First-principles data

amorphous Si49Al22B21Zn8 oxide by DFT (r2SCAN) (remark: a learned potential made the glass) -> static dielectric constant 5.321